DFT results

* the reaction Rh(CO)2* → Rh(CO)* + CO* on Si-terminated MnP-type RhSi(011) (axes b < a < c): rev-vdW-DF2 (remark: this method missed its lab check) forward barrier E$_a$,fwd, referenced to the adsorbed reactant 0.96 eV
* reaction iPr-amd* → CH3CH(CH3)NCCH3* + CH3CH(CH3)N* on Al-terminated θ-CuAl2(001), iPr-amd: N,N'-diisopropylacetamidinate: optB88-vdW//rev-vdW-DF2 (remark: the same calculation in rev-vdW-DF2 missed its lab check) forward barrier E$_a$,fwd, referenced to the adsorbed reactant 0.30 eV
* the reaction CH3CH(CH3)OH* → CH3CH(CH2)OH* + H* on Rh(111): r2SCAN+rVV10//rev-vdW-DF2 (remark: the same calculation in rev-vdW-DF2 missed its lab check; the slab's lower magnetic state isn't used) forward barrier E$_a$,fwd, referenced to the adsorbed reactant 0.63 eV, transition-state level on the energy profile, with the gas-phase reactant as zero -0.40 eV
* NH(a) → H(a) + N(a) dissociation step on the Ru(10$\bar{1}$1) facet: RPBE//rev-vdW-DF2 forward barrier E$_a$,fwd, referenced to the adsorbed reactant 1.16 eV
* reaction cyclo[CH2CHCHCHCHCH]* → C6H6* + H* on Al-terminated Al3Ti(110): rev-vdW-DF2 (remark: this method missed its lab check) forward barrier E$_a$,fwd, referenced to the adsorbed reactant 0.74 eV
* reaction MoCp(CO)(NO)* → MoCp(CO)* + NO* on Mo(321): optB88-vdW//rev-vdW-DF2 (remark: the same calculation in rev-vdW-DF2 missed its lab check; the barrier may be far too high, as the path may not begin at the reactant's lowest pose) forward barrier E$_a$,fwd, referenced to the adsorbed reactant 0.63 eV
* dissociation of adsorbed CH$_3$C(CH$_2$)C(CH$_2$)CH$_2$ into adsorbed CH$_2$C(CH$_2$)C(CH$_2$)CH$_2$ and adsorbed H on the Ru/Si-terminated (110) surface of CsCl-type RuSi: optB88-vdW//rev-vdW-DF2 (remark: the same calculation in rev-vdW-DF2 missed its lab check) forward barrier E$_a$,fwd, referenced to the adsorbed reactant 0.86 eV
* the reaction CH3NHC* → CH3NC* + H* on Al/Co-terminated CoAl(110): RPBE//rev-vdW-DF2 forward barrier E$_a$,fwd, referenced to the adsorbed reactant 1.50 eV
* CH$_2$NH$_2$* → CH$_2$* + NH$_2$* step on the Si-terminated IrSi(011) surface, indexed with b < a < c: rev-vdW-DF2 (remark: this method missed its lab check) forward barrier E$_a$,fwd, referenced to the adsorbed reactant 0.70 eV
* decomposition of CH$_3$NCH$_2$* into CH$_3$NCH* and H* over the Mo/Si-terminated (110) facet of MoSi$_2$ in its tetragonal phase: r2SCAN+rVV10//rev-vdW-DF2 (remark: the same calculation in rev-vdW-DF2 missed its lab check) forward barrier E$_a$,fwd, referenced to the adsorbed reactant 0.68 eV, transition-state level on the energy profile, with the gas-phase reactant as zero -1.68 eV
* *CHCO → *CHC + *O over Ni(111): rev-vdW-DF2 (remark: this method missed its lab check) forward barrier E$_a$,fwd, referenced to the adsorbed reactant 1.71 eV
* decomposition of chemisorbed or physisorbed SiFI3 to surface-bound SiI3 and F on Ni/Si-terminated NiSi(111): rev-vdW-DF2 (remark: this method missed its lab check; the path may rise further; only an estimate, as no saddle converged; further bonds break past the saddle) forward barrier E$_a$,fwd, referenced to the adsorbed reactant 0.29 eV, transition-state level on the energy profile, with the gas-phase reactant as zero -0.43 eV
* CH$_2$CHC* → CH$_2$* + CHC* on Co/Si-terminated CoSi(100): rev-vdW-DF2 (remark: this method missed its lab check) forward barrier E$_a$,fwd, referenced to the adsorbed reactant 1.49 eV
* reaction RhCp(CO)* → Rh(Cp)* + CO* on Al/Rh-terminated RhAl(110): optB88-vdW//rev-vdW-DF2 (remark: the same calculation in rev-vdW-DF2 missed its lab check) forward barrier E$_a$,fwd, referenced to the adsorbed reactant 0.51 eV
* *CH$_3$CO → *CH$_3$C + *O over Ir(211): optB88-vdW//rev-vdW-DF2 (remark: the same calculation in rev-vdW-DF2 missed its lab check) forward barrier E$_a$,fwd, referenced to the adsorbed reactant 1.28 eV
* SiH$_2$I$_2$* -> SiH$_2$I* + I* on δ-Ni$_2$Si(100) with Ni termination, in the b < a < c setting: r2SCAN+rVV10//rev-vdW-DF2 (remark: the same calculation in rev-vdW-DF2 missed its lab check; an adsorbate has partly split; it probably has a faster way to split) forward barrier E$_a$,fwd, referenced to the adsorbed reactant 0.34 eV
* *CH$_2$CO → *CH$_2$C + *O over Co(0001): optB88-vdW//rev-vdW-DF2 (remark: the same calculation in rev-vdW-DF2 missed its lab check) forward barrier E$_a$,fwd, referenced to the adsorbed reactant 0.80 eV, transition-state level on the energy profile, with the gas-phase reactant as zero -0.55 eV
* breakup of surface-bound SiF$_3$CH$_3$ into surface-bound SiF$_2$CH$_3$ and F fragments on (021)-oriented, Si-terminated C49 TiSi$_2$ (crystal axes chosen so that a < c < b): rev-vdW-DF2 (remark: this method missed its lab check; DFT didn't follow the whole path) forward barrier E$_a$,fwd, referenced to the adsorbed reactant 0.66 eV, transition-state level on the energy profile, with the gas-phase reactant as zero 0.38 eV
* the reaction CHC(C)O* → CCO* + CH* on Cu(111): rev-vdW-DF2 (remark: this method missed its lab check; a lower path, on which other bonds change too, may exist) forward barrier E$_a$,fwd, referenced to the adsorbed reactant 0.61 eV
* elementary step *AlH(N(CH$_3$)$_3$) → *Al(N(CH$_3$)$_3$) + *H on the Al/Ni termination of NiAl(110): r2SCAN+rVV10//rev-vdW-DF2 (remark: the same calculation in rev-vdW-DF2 missed its lab check) forward barrier E$_a$,fwd, referenced to the adsorbed reactant 0.13 eV
* scission of surface-bound N$_2$ to 2 surface-bound N atoms on the Al/Ir termination of IrAl(110): rev-vdW-DF2 (remark: this method missed its lab check; a much lower path may exist) forward barrier E$_a$,fwd, referenced to the adsorbed reactant 2.89 eV, transition-state level on the energy profile, with the gas-phase reactant as zero 2.30 eV
* dissociation of adsorbed SiFN(CH$_3$)$_2$ into adsorbed N(CH$_3$)$_2$ and SiF on the Si-terminated NbSi$_2$(10$\bar{1}$2) surface: rev-vdW-DF2 (remark: this method missed its lab check; the barrier may be too low, as DFT didn't follow the whole path) forward barrier E$_a$,fwd, referenced to the adsorbed reactant 0.35 eV
* the reaction SiHCl2* → SiHCl* + Cl* on W(110): r2SCAN+rVV10//rev-vdW-DF2 (remark: the same calculation in rev-vdW-DF2 missed its lab check; the saddle is mainly another motion than the bond's breaking) forward barrier E$_a$,fwd, referenced to the adsorbed reactant 0.00 eV
* surface reaction SiBrCH3(a) → SiCH3(a) + Br(a) on the Si termination of TiSi(210) (unit cell axes b < c < a): rev-vdW-DF2 (remark: this method missed its lab check) forward barrier E$_a$,fwd, referenced to the adsorbed reactant 0.16 eV